VW6Cr (space group Cmmm) was studied in DFT-r2SCAN, where its vanadium 3d density of states at the Fermi energy per eV per vanadium atom equals 0.64, its tungsten 5d density of states at the Fermi energy per eV per tungsten atom equals 0.27 and its chromium 3d density of states at the Fermi energy per eV per chromium atom equals 0.64.

Within r2SCAN+rVV10, monoclinic In$_{4}$Se$_{7}$Sn (space group No. 7) is found to have a B$_{0}$ of 24 GPa.

ZnNbF6 (space group P-1) was studied in DFT-r2SCAN, where its average Bader charge of Zn equals 1.57 e, its average Bader charge of Nb equals 2.75 e and its average Bader charge of F equals -0.72 e.

Within DFT-r2SCAN, rhombohedral FeNi$_{2}$Y (space group No. 166) is found to have an electron occupation of the 4d subshell per yttrium atom of 2.3, an Y 4d-band center vs. E$_{F}$ (occupied states) of -2.62 eV, an electron occupation of the 3d subshell per iron atom of 6.6, a Fe 3d-band center vs. E$_{F}$ (occupied states) of -3.25 eV, an electron occupation of the 3d subshell per nickel atom of 8.8 and a Ni 3d-band center vs. E$_{F}$ (occupied states) of -2.30 eV.

triclinic Cr$_{2}$V$_{5}$W$_{2}$ (space group No. 2) was studied in DFT-r2SCAN, where its electron occupation of the 3d subshell per vanadium atom equals 3.9, its V 3d-band center vs. E$_{F}$ (occupied states) equals -1.44 eV, its electron occupation of the 5d subshell per tungsten atom equals 5.1, its W 5d-band center vs. E$_{F}$ (occupied states) equals -2.50 eV, its electron occupation of the 3d subshell per chromium atom equals 5.1 and its Cr 3d-band center vs. E$_{F}$ (occupied states) equals -1.81 eV.

Within DFT-r2SCAN, monoclinic Mg$_{2}$MnN$_{4}$Nb (space group No. 10) is found to have a total magnetic moment per atom of 0.46 μB per atom.

rhombohedral BaIn$_{4}$PdPt$_{2}$ (space group No. 166) was studied in DFT-r2SCAN, where its elastic modulus c$_{11}$ equals 141 GPa, its elastic modulus c$_{12}$ equals 65.6 GPa, its elastic modulus c$_{13}$ equals 38.2 GPa, its elastic modulus c$_{33}$ equals 79.6 GPa, its elastic modulus c$_{44}$ equals 31.0 GPa and its elastic modulus c$_{14}$ equals -21.1 GPa.

Within DFT-r2SCAN, orthorhombic BaBr$_{2}$·H$_{2}$O (space group No. 62) is found to have an energy above the convex hull of 0.0 meV per atom, an atomisation energy per atom of 3.85 eV/atom and a crystal density of 4.10 g/cm3. As measured, it has a density of 4.18 g/cm³.

Within DFT-HSE06, monoclinic KNiS$_{3}$Sc (space group No. 11) is found to have a calculated E$_{g}$ (direct) of 1.45 eV.

trigonal BrClH$_{2}$O$_{2}$V$_{2}$ (space group No. 156) was studied in r2SCAN+U+rVV10, where its ab-plane effective electron mass equals 1.1 m_e and its electron effective mass along the c axis equals 1.6 m_e.

Within r2SCAN+U, monoclinic Ca$_{2}$O$_{6}$TaV (space group No. 14) is found to have a b-axis hole effective mass of 8.5 m_e, a m$_{h}$* at 8° from [10$\bar{1}$] of 9.0 m_e and a m$_{h}$* at 27° from [101] of 13 m_e.

rhombohedral Cr$_{2}$MnO$_{6}$Ti (space group No. 146) was studied in r2SCAN+U, where its magnitude of e²qQ/h at the Ti site equals 18.3 MHz and its highest-frequency Ti NQR line equals 3.93 MHz.

cubic HfVZn$_{4}$ (space group No. 216) was studied in r2SCAN with spin–orbit coupling, where its local orbital moment on Hf for spin quantisation along the a axis equals 0.004 Bohr magnetons and its local orbital moment on V for spin quantisation along the a axis equals -0.068 Bohr magnetons.

tetragonal As$_{3}$BiLa$_{2}$Ni$_{4}$ (space group No. 115) was studied in DFT-r2SCAN, where its density of states at the Fermi level equals 0.47 per eV per atom.

Within DFT-r2SCAN, tetragonal AuPd$_{3}$Pt$_{2}$ (space group No. 123) is found to have a calculated band gap of 0.00 eV.

Within DFT-HSE06, monoclinic AgNiO$_{12}$P$_{4}$ (space group No. 15) is found to have a maximum magnitude of the atomic-sphere moment μ(Ni) of 1.75 Bohr magnetons and a maximum magnitude of the atomic-sphere moment μ(Ag) of 0.61 Bohr magnetons.